First-principles data

| Compound | Space group | System | Functional | Result |
|---|---|---|---|---|
| RbLi2SeCl | I4mm, #107 | using the CsLi2SeCl cell parameters | DFT (LDA) | computed direct band gap 2.757 eV |
| Li2InAlTe4 | I-4 | - | hybrid DFT (HSE06) | density 4.382 g cm⁻³; mean nearest-neighbour distance 2.682 angstrom; length of lattice vector a 6.423 angstrom; c-axis length 12.24 angstrom; average bond length from Li to its 4 closest atoms 2.766 angstrom |
| InCrO2 | R-3m, #166 | - | hybrid DFT (HSE06) | single-crystal elastic constant C44 49.84 GPa; highest spin moment of any atom 2.636 μ_B; ν (Hill average) 0.278; vL (polycrystal) 6.415 km/s; speed of sound (shear waves, polycrystal) 3.559 km/s; elastic Debye temperature θD 507.4 K |
| Ta2TiSi2C5 | P3m1, #156 | - | hybrid DFT (HSE06) | computed band-gap energy 0.0 eV |
| Ba2SmZrO6 | C2/m | - | hybrid DFT (HSE06) | highest spin moment of any atom 4.320 μ_B |
| CaIn2Cl4 | C2/m, #12 | - | rVV10 | lowest zone-center optical phonon frequency (negative if imaginary) 25.11 cm^-1 |
| TaSi | I41/amd, #141 | - | DFT (r2SCAN) | heat of formation -0.2 eV per atom |
| Mg2AlNbO6 | Fm-3m, #225 | - | WC | heat of formation -2.5 eV per atom |